Computed values

[r²SCAN+rVV10] SiO2(101) (α-cristobalite, 4.9 F/nm²), etch step (*O)SiF3 + HF(g) + HF(g) → *OH + HF(g) + SiF4(g) (HF breaking the last Si-O back bond, with a second HF as the proton's relay; once the site has reacted with 2 HF), simulation cell of 1.63 nm² (remark: not checked against measurements; a lower adsorbed state, with the proton already passed, may exist): co-adsorption energy of both molecules before reaction (negative if bound) = -1.08 eV
[transition-state theory on rev-vdW-DF2//r²SCAN+rVV10] bare TiN(100) surface, tricarbonyl(cycloheptatriene)molybdenum adsorbed on a full inhibitor layer of butanal (bound by butanal → C4H7O* + ½ H2; 5.6 per nm²), less one molecule per cell,, supercell area 1.78 nm², p_gas = 10 Pa (remark: not checked against measurements; its electronic state is in doubt; with estimated vibrations): log10 of the equilibrium fractional coverage by the intact molecule, ignoring reactions (250 °C) = -10.2
[PBE0-D3(BJ)/SMD//B3LYP-D4] the aqueous cleavage of the Si-O bond of Si(OSiH3)(CH3)2-OSiH3 (a cluster model of a low-k organosilicate) by F⁻, 3 further explicit waters, etchant at 1 mol/L, direct path with no adduct (remark: this method missed its lab check; the change with temperature is unreliable; a lower path may exist): log10 of the Eyring rate per bond in s⁻¹ (80 °C, 1 mol/L of etchant) = -7.2
[DFT-r2SCAN] IrSi (Pnma), freestanding (001) thin film (t = 0.63 nm), 8-atomic-layer slab, both surfaces Si-terminated, unrelaxed spacing of 0.89 Å to the subsurface Ir layer, T = 300 K, transport along [010] (remark: not checked against measurements): ballistic conductance per width = 3.41 G₀/nm, ballistic conductance per cross-sectional area = 0.421 ×10¹⁵ S/m², ratio to the bulk's ballistic conductance per area = 0.618, ratio to the bulk's conductivity (at the same constant relaxation time) = 0.484
[PBE0-D3(BJ)] gaseous MoCl5: shortest Mo-Cl distance (centre to ligand) = 2.205 Å, longest Mo-Cl distance (centre to ligand) = 2.291 Å, intrinsic atomic orbital charge on the central Mo = 1.20 e, Bader charge on the central Mo = 2.09 e
[r²SCAN+rVV10] (2×2)-O/Ru(0001) (0.25 ML, hcp hollow), Si atom (bonded to N and 3 C) of intact adsorbed trimethyl(pyrrolidino)silane, θ = 0.99 nm⁻²: bond length Si-N = 1.75 Å, shortest bond length Si-C = 1.86 Å, longest bond length Si-C = 1.88 Å, height above the adsorbate-free surface's top heavy atom = 2.9 Å
[DFT-PBEsol] polar orthorhombic (Pca21) HfO2 with Gd on 6.25% of the cation sites and Nb on 6.25% of the cation sites, stress-free, one quasi-random Hf28Gd2Nb2O64 cell (remark: not checked against measurements): mean optical permittivity = 5.25
[rev-vdW-DF2//r²SCAN+rVV10] Si0.5Ge0.5(100)-2×1 surface with one hydrogen atom bonded to each end of every dimer, reaction Ge-H* + Si2H6 → Ge-SiH3* + SiH4, A = 1.22 nm² per cell (remark: not checked against measurements; one random arrangement of the alloy): reaction energy (from the separated reactants to the adsorbed products) = -0.60 eV, reaction energy (from the separated reactants to the separated products) = -0.44 eV, desorption energy of the gaseous product = 0.17 eV
[optB86b-vdW on r²SCAN geometries] CuAl2 (I4/mcm), Ta incorporated on the Al sublattice (remark: not checked against measurements): solution energy (against bulk Ta and bulk Al) = 0.55 eV
[transition-state theory on HSE06-D3(BJ)//r²SCAN+rVV10] amorphous Si3N4 with 4.3 NH2 and 4.3 NH per nm², reaction [C2H3O2]* + MoCl5 → Cl* + [C2H3O2]MoCl4 at a full inhibitor layer of acetic acid (bound by AcOH + NH2* → C2H3O2* + NH3; 4.3 per nm²), 1.16 nm² cell, gas at 10 Pa (remark: not checked against measurements; an unconfirmed saddle; its edge-sharing tetrahedra may be unusually reactive; one patch of a glass that a learned potential made; the slab has a lower form; with estimated vibrations): log10 of the net rate per site in s⁻¹, ignoring competing reactions (250 °C) = -15.2, log10 of the net rate per site in s⁻¹, ignoring competing reactions (400 °C) = -12.3, log10 of the net rate per site in s⁻¹, ignoring competing reactions (550 °C) = -10.4
[PBEsol on rescaled r²SCAN geometries] PtAl (P213), freestanding (100) thin film (t = 0.73 nm), 6 atomic planes, top and bottom Al/Pt-terminated and truncated 0.92 Å above the next Al/Pt plane (remark: not checked against measurements): excess energy over the bulk crystal (0 K) = 0.404 eV/atom, excess energy per nominal surface area (0 K) = 1.64 J/m²
[ωB97M-V//ωB97X-D3(BJ)] gaseous Rh(O2CH), name: (formato)rhodium (remark: a ground state's spin is unsure): Rh 5s share of the extra electron's orbital in the relaxed anion = 78 %, O 2p share of the extra electron's orbital in the relaxed anion = 5 %, share of the extra electron's orbital in the relaxed anion that lies outside the free atoms' occupied shells = 14 %, root-mean-square radius of the extra electron's orbital in the relaxed anion = 2.3 Å
[ωB97M-V//ωB97X-D3(BJ)] F atom loss from gaseous CF3OH to form CF2OH, parent molecule: trifluoromethanol (remark: not checked against measurements): bond dissociation energy at 0 K = 5.50 eV
[HISS + one-dimensional multiphonon theory with HSE06 coupling] monoclinic Ga2O3, As incorporated on the O sublattice, O site with Ga coordination number 3 and average bond distance 1.91 Å, supercell moment 1 μB for charge 0, 0 μB for charge -1 (remark: one charge is never the lowest (negative U); such values missed their lab check badly, and real capture can be far faster): direct multiphonon capture cross-section at 300 K (electron capture at charge 0) = 3.9e-16 cm²
[HISS] N on O's site with added H near the interface of amorphous HfO2 on amorphous InGaZn4O7, 0.5 Å into the amorphous InGaZn4O7 from interface 1 (remark: one site in one model; a metastable level in HSE06; the glass itself may hold the carrier; the passivant doesn't stay bonded at the defect; its depth differs with its charge; the same calculation in HSE06 missed its lab check): transition level above valence band of amorphous InGaZn4O7 (+2/+1) = 2.44 eV
[r²SCAN ΔSCF on r²SCAN+rVV10 geometries] adsorbate-free W(110), O atom (bonded to C, and to 2 W of the surface; one of 2 alike) of intact adsorbed Mo(CO)6, θ = 0.88 nm⁻² (remark: not checked against measurements; at best metastable, as a reacted form is lower): core-level O 1s binding-energy shift (relative to O bonded to C in gaseous hexacarbonylmolybdenum, after adding the adsorbate-free surface's work function) = -3.51 eV, initial-state part of the O 1s shift (relative to O bonded to C in gaseous hexacarbonylmolybdenum, after adding the adsorbate-free surface's work function) = -0.53 eV, final-state (screening) part of the O 1s shift (relative to O bonded to C in gaseous hexacarbonylmolybdenum, after adding the adsorbate-free surface's work function) = -2.98 eV